Calculated properties

With r2SCAN, we obtain for InAlP2 (P-4m2) doped with germanium to 3.4×10²⁰ cm⁻³ (3.12% of the indium sites) (atomically ordered alloy, regular array of charge-neutral dopants, local symmetry -42m, undoped lattice constants from r2SCAN) (remark: not checked against measurements) a mean nearest-neighbor distance of Ge of 2.456 Å, a displacement of Ge from the lattice site of 0.00 Å, a magnetic moment per dopant of 0.72 μB and a mean nearest-neighbor distance of the replaced atom in the undoped host of 2.538 Å.